First-principles data

We ran r2SCAN+rVV10 on C2H6 on clean AlN(10-10) (not dissociated, surface concentration 1.08E14 cm-2) (remark: not checked against measurements) and found that its adsorption energy (negative if bound) is -0.51 eV. We ran rev-vdW-DF2 on AlH2(Me-amd) adsorbed on Al/Ru-terminated RuAl(110) (Me-amd: N,N'-dimethylacetamidinate) (remark: this method missed its lab check) and found that its adsorption energy (negative if bound) is -3.94 eV and its formation energy (against Al(s), CH4(g), NH3(g) and H2(g)) is 0.16 eV. We ran r2SCAN on HSE06 geometries on the Nb_Sn–Zn_Sn pair in rutile stannic oxide (space group P4_2/mnm) (charge +1, spin 1, about C1 symmetry, nucleus: Zn with 4 O at 1.93 to 2.22 Å, part of the defect, 2.32 Å from the atom with the most spin) and found that its quadrupole coupling eQVzz/h of ⁶⁷Zn is 21.4 MHz and its net spin on the atom (in its Voronoi cell) is 0.006 electrons. We ran r²SCAN on the Au_Si–Sb_Si pair in diamond cubic silicon (lowest-energy configuration for each charge state) (remark: the spin is unsure) and found that its relaxation volume (charge 0) is 14.5 Å³, its slope of the formation energy with tensile biaxial strain in the (001) plane (charge 0, minimum over orientations) is -231 meV/%, its slope of the formation energy with tensile biaxial strain in the (001) plane (charge 0, maximum over orientations) is -51 meV/%, its slope of the formation energy with tensile strain under uniaxial stress along [110] (charge 0, minimum over orientations) is -127 meV/% and its slope of the formation energy with tensile strain under uniaxial stress along [110] (charge 0, maximum over orientations) is 16 meV/%.